Crystal; Symmetry; System; Method; Remark; Result
Al4Zn2CuPd3Fe2; #164; -; r2SCAN; -; formation energy -0.45 eV/atom
YVI5; C2/m; -; r²SCAN+U+rVV10; -; calculated band gap 2.29 eV
GaCr2Ge; #65; -; r2SCAN; -; calculated band gap 0.00 eV
Ir4B; #166; -; r2SCAN; -; net magnetic moment 0.00 μB/atom
Co2CrNb; #225; -; r2SCAN; -; net magnetic moment 1.26 μB/atom
RuLu2O6; #19; -; r2SCAN; -; volume 12.2 Å³/atom
AuMg2; #62; -; HSE06; -; calculated band gap 0.00 eV
PdSc3H4; #123; -; r2SCAN; -; net magnetic moment 0.00 μB/atom
NbZrO4; #2; -; r2SCAN; -; "shear modulus 89 GPa; Young's modulus 235 GPa"
DyTiGe3; P63/mmc; -; r2SCAN; -; volume 19.2 Å³/atom
ScTeI7; #156; -; r²SCAN+rVV10; -; formation energy -0.57 eV/atom
Sn4Ba3Ge2; #164; start: HSE06; G₀W₀@HSE06 with spin-orbit coupling; -; "margin of the class by G0W0 0.79 eV; inversion energy by G0W0 (negative if inverted) -0.86 eV; lasting inversion energy by G0W0 -0.79 eV"
GeV2O7; #167; -; r²SCAN+rVV10; -; calculated band gap 3.43 eV
Ta2N3; Immm; -; r2SCAN; -; "density 11.19 g/cm³; cohesive energy 7.31 eV/atom; states at Fermi level 0.267 per eV per atom"
antiperovskite TlSc3C; -; -; r2SCAN; -; bulk modulus 105 GPa
MoAu3P2; Cm; -; r²SCAN+rVV10; -; formation energy -0.25 eV/atom
MnLiTe2; #122; -; r2SCAN; -; net magnetic moment 1.00 μB/atom
Sn3InSb; #160; (10-14) facet; r²SCAN+rVV10; -; surface energy 0.73 J/m2
CuY3O5; #194; -; r2SCAN; -; formation energy -3.08 eV/atom
WSc2N4; #62; -; r²SCAN+rVV10; -; formation energy -1.50 eV/atom
B2AsP; #122; -; r²SCAN+rVV10; -; "density 4.21 g/cm³; energy above competing phases 9 meV/atom; cohesive energy 5.11 eV/atom"
Fe3Ni2Li3O8; #212; -; r²SCAN+U; -; volume 9.1 Å³/atom
Cr2CsF6; #74; -; r2SCAN; -; lead of the best altermagnetic order over the best other -23.7 meV per magnetic atom
Pr2Cd6O10; #36; -; r2SCAN; -; "density 7.41 g/cm³; energy above competing phases 116 meV/atom"
GeS3; #5; -; r²SCAN+rVV10; -; formation energy -0.28 eV/atom
PbAlF7; P21; reaction: cathode_Li; the RPA on a reaction (on r²SCAN's orbitals, with some energies from r²SCAN); from its rivals and with the correction of another form of a product; mean voltage with Li down to 1.5 V by the RPA 4.08 V
VLa2Te5; #11; -; r²SCAN+rVV10; -; formation energy -1.33 eV/atom
Zn3Sb2As4; C2/c; -; r²SCAN+rVV10; -; net magnetic moment 0.00 μB/atom
ZnNi2ZrO5; Cmcm; -; r²SCAN+U; -; "density 6.53 g/cm³; energy above competing phases 108 meV/atom"
InBiPb2TeSe3; #47; -; r²SCAN+rVV10; -; volume 29.3 Å³/atom
TiAlN; #156; -; r2SCAN; -; volume 12.2 Å³/atom
VCdCaO3Te; #11; -; r2SCAN; -; volume 19.9 Å³/atom